First-principles data

crystal; space group; method; L* value; CIE 1976 a* coordinate; color parameter b*; CIELAB chroma C*
Al2ZnIr2NiTi3; Amm2; DFT (r2SCAN); 79; 1; 2; 2
InMnV6; Pm-3; DFT (r2SCAN); 82; 2; 4; 4